{"compound": "monoclinic HfO2", "space_group": "P21/c", "system": "interstitial Ag, charge 0, spin 1/2, about C1 symmetry, nucleus: O with 4 Hf at 2.11 to 2.32 Å, 2.9 Å from the atom with the most spin", "method": "r2SCAN on HSE06 geometries", "remark": "this charge is never the stable one", "¹⁷O quadrupole coupling constant [MHz]": 0.50, "N↑ − N↓ in the atom's Voronoi cell [electrons]": 0.062}